Computed values

one-shot HSE06 on r²SCAN+rVV10 orbitals and geometries predicts that a substrate-free HfO$_2$ film with a thickness of 8 cation layers, cut parallel to the (101) plane of the polar Pca21 crystal (polar axis c, with 3 HCl taken up on each face per 36 Å² cell, faces named by its polarization as cut) (remark: not checked against measurements; the film left that phase as it relaxed, and what it became depends on the search) has a surface excess energy per unit area relative to the parent crystal and gaseous HCl at 0 K, averaged over both sides of -0.117 J m⁻², a ΔE vs. bulk m-phase (P21/c) and free HCl at 0 K of 38.7 meV per cation and an integral adsorption energy per HCl, starting from the uncovered film (negative for exothermic uptake) of -1.551 eV.

r²SCAN+rVV10 gives a substrate-free Hf$_{0.5}$Zr$_{0.5}$O$_2$ film with a thickness of 7 cation layers, cut parallel to the (101) plane of the polar Pca21 crystal (polar axis c, Hf and Zr in alternate planes, bare) (remark: not checked against measurements; includes the effect of the field from its faces' net charge) a slab energy in excess of the bulk crystal divided by the total area of both surfaces of 2.183 J m⁻² and an energy with respect to the bulk monoclinic (P21/c) phase of 755.2 meV per cation.

r²SCAN on r²SCAN+rVV10 geometries predicts that a free-standing (011) film of 8 cation layers cut from polar orthorhombic (Pca21) ZrO2 (polar axis c, with 1 H2O taken up on each face per 38 Å² cell) (remark: not checked against measurements; includes the effect of the field from its faces' net charge; it may have no barrier to the lower form; only metastable) has a surface excess energy per unit area relative to the parent crystal and gaseous H$_2$O at 0 K, averaged over both sides of 0.917 J m⁻² and a ΔE vs. bulk m-phase (P21/c) and free H$_2$O at 0 K of 320.7 meV per cation.